| crystal | space group | system | functional | defect formation enthalpy ΔH$_f$ [eV] |
|---|---|---|---|---|
| Sr$_5$InAl$_8$ | R-3m | neutral Va$_{Al}$ defect (3-fold site), supercell size: 28 atoms, reference: pure elements | DFT (PBEsol) | 1.23 |